Formula & Case & Theory & Remark & Result \\
\hline
tricarbonyl(2,3-dimethylbutadiene)ruthenium adsorbed on TiN(111), with a full layer of O in the places of the next N, and H on one O in three & non-dissociative adsorption, θ = 1.08 nm⁻² & vdW-DF2 & not checked against measurements; an idealized termination & adsorption energy (negative if bound) -0.71 eV \\
B(OMe)3 adsorbed on α-cristobalite SiO2(101) with 4.9 single silanols per nm² & non-dissociative adsorption, θ = 0.61 nm⁻² & HSE06-D3//r²SCAN+rVV10 & the same calculation in r2SCAN+rVV10 missed its lab check & adsorption energy (negative if bound) -0.94 eV \\
Al(CH$_{3}$)$_{3}$ adsorbed on the Al/Ir-terminated IrAl(110) surface & - & RPBE//rev-vdW-DF2 & the same calculation in rev-vdW-DF2 missed its lab check; a bond is so stretched that an adsorbate may be little more than its pieces; some starts fell apart, so it may be short-lived & adsorption energy (negative if bound) -0.77 eV; formation energy (against Al(s), CH4(g) and H2(g)) 1.33 eV \\
HCHO adsorbed on the Mo (321) facet & - & RPBE//rev-vdW-DF2 & the same calculation in rev-vdW-DF2 missed its lab check & adsorption energy (negative if bound) -1.75 eV; formation energy (against CH4(g), H2O(g) and H2(g)) 0.61 eV \\
Al(N(CH$_{3}$)$_{2}$)2Cl adsorbed on the Al/Rh-terminated RhAl(110) surface & - & RPBE//rev-vdW-DF2 & the same calculation in rev-vdW-DF2 missed its lab check & adsorption energy (negative if bound) -1.11 eV; formation energy (against Al(s), CH4(g), NH3(g), HCl(g) and H2(g)) 2.09 eV \\
H$_{2}$S on clean Ge(111)-(2×2) with adatoms and rest atoms & non-dissociative adsorption, θ = 0.60 nm⁻² & HSE06-D3//r²SCAN+rVV10 & the same calculation in r2SCAN+rVV10 missed its lab check; at best metastable, as a reacted form is lower in r2SCAN+rVV10 & adsorption energy (negative if bound) -0.39 eV \\
RuCp2 adsorbed on Si(100)-(2×1), with one OH and one H on each dimer, and every OH on the same side of the row & coverage 0.85 per nm², intact & HSE06-D3//r²SCAN+rVV10 & not checked against measurements & adsorption energy (negative if bound) -0.85 eV \\
CH$_{3}$NCH$_{2}$ on Si-terminated tetragonal WSi$_{2}$(112) & - & RPBE//rev-vdW-DF2 & the same calculation in rev-vdW-DF2 missed its lab check; the surface itself rearranges & adsorption energy (negative if bound) -0.93 eV; formation energy (against CH4(g), NH3(g) and H2(g)) 2.39 eV \\
Co(CH2CHCH2)(CO)3 adsorbed on Al/Co-terminated CoAl(110) precovered with 6.3 CH3 per nm² & 1.6 nm² cell & optB88-vdW//rev-vdW-DF2 & the same calculation in rev-vdW-DF2 missed its lab check on clean surfaces; the program warned about an electronic state & adsorption energy (negative if bound) -0.60 eV \\
NH$_{3}$ on Ir(111) in the presence of preadsorbed EtCp (1.9 ligands/nm²) & lateral cell area: 1.61 nm² & r²SCAN+rVV10//rev-vdW-DF2 & the same calculation in rev-vdW-DF2 missed its lab check on clean surfaces & adsorption energy (negative if bound) -1.06 eV \\
SiMe4 adsorbed on β-Si3N4(0001) with 6.0 NH2 and 6.0 NH per nm² & non-dissociative adsorption, θ = 0.67 nm⁻² & HSE06-D3//r²SCAN+rVV10 & not checked against measurements & adsorption energy (negative if bound) -0.48 eV \\
SiMe3Cl adsorbed on hydroxylated monoclinic HfO2(-111), with 2.3 terminal OH and 2.3 bridging OH per nm² & coverage 0.76 per nm², intact & RPBE-D3//r²SCAN+rVV10 & not checked against measurements; at best metastable, as a reacted form is lower in r2SCAN+rVV10 & adsorption energy (negative if bound) -0.70 eV \\
NH$_{3}$ adsorbed on the clean GaN(10$\bar{1}$0) surface & non-dissociative adsorption, θ = 1.01 nm⁻² & r²SCAN+rVV10 & not checked against measurements & adsorption energy (negative if bound) -1.65 eV \\
Ru(tmm)(CO)3 adsorbed on Al-terminated RuAl(100) precovered with 1.9 tmm per nm² & 1.61 nm² cell, tmm: trimethylenemethane & RPBE//rev-vdW-DF2 & the same calculation in rev-vdW-DF2 missed its lab check on clean surfaces & adsorption energy (negative if bound) 0.17 eV; change in adsorption energy from the clean surface (positive if weaker) 0.43 eV \\
O$_{2}$ adsorbed on hydroxylated rutile SnO$_{2}$(110), with 4.7 terminal OH and 4.7 bridging OH per nm² & non-dissociative adsorption, θ = 0.78 nm⁻² & r²SCAN+rVV10 & not checked against measurements; depends on the slab's thickness & adsorption energy (negative if bound) -0.15 eV \\
Sn(NMe2)4 adsorbed on bare monoclinic ZrO2(-111) & coverage 0.75 per nm², intact & ωB97M-V//r²SCAN+rVV10 & not checked against measurements & adsorption energy (negative if bound) -3.46 eV \\
TiCl4 adsorbed on GaAs(100)-(2×2), ending in As-S pairs & non-dissociative adsorption, θ = 0.78 nm⁻² & r²SCAN+rVV10 & not checked against measurements & adsorption energy (negative if bound) -0.68 eV \\
O$_{3}$ on bare alpha-Al$_{2}$O$_{3}$(0001) & non-dissociative adsorption, θ = 0.73 nm⁻² & HSE06-D3//r²SCAN+rVV10 & - & adsorption energy (negative if bound) -0.69 eV \\
BuSH adsorbed on bare cubic TaN(100), distorted & non-dissociative adsorption, θ = 0.65 nm⁻² & rev-vdW-DF2 & the same calculation in r2SCAN+rVV10 missed its lab check; the thin slab distorts; the surface is metastable, as it has a lower form & adsorption energy (negative if bound) -1.25 eV \\
(3-dimethylaminopropyl)dimethylindium adsorbed on fluorinated bixbyite In2O3(111), with 10.1 F per nm² & non-dissociative adsorption, θ = 0.56 nm⁻² & HSE06-D3//r²SCAN+rVV10 & not checked against measurements; partly dissociated, with a bond stretched by over 18%; one of several forms of this termination; a bond of the surface opens & adsorption energy (negative if bound) -2.53 eV \\
Hhfac adsorbed on Al-terminated θ-CuAl2(001) & Hhfac: hexafluoroacetylacetone (enol) & optB88-vdW//rev-vdW-DF2 & the same calculation in rev-vdW-DF2 missed its lab check & adsorption energy (negative if bound) -3.28 eV; formation energy (against H2O(g), CH4(g), HF(g) and H2(g)) 6.26 eV \\
C2H4 adsorbed on bare Ru(0001) & coverage 0.99 per nm², intact & vdW-DF2 & the same calculation in r2SCAN+rVV10 missed its lab check & adsorption energy (negative if bound) -0.62 eV \\
H$_{2}$O adsorbed on a bare amorphous InGaZnO$_{4}$ slab & non-dissociative adsorption, θ = 0.86 nm⁻² & RPBE-D3//r²SCAN+rVV10 & not checked against measurements; one small patch, and a learned potential made the glass; at best metastable, as a reacted form is lower in r2SCAN+rVV10 & adsorption energy (negative if bound) -1.18 eV \\
atomic Cl adsorbed on zinc-blende ZnS(110), with one H2S for each top Zn, a third of them split into SH and H & θ = 0.82 nm⁻² & ωB97M-V//r²SCAN+rVV10 & not checked against measurements; the surface is metastable, as it has a lower form; at best metastable, as a reacted form is lower in r2SCAN+rVV10 & adsorption energy (negative if bound) -1.02 eV; adsorption energy (against half a free Cl2 molecule) 0.23 eV \\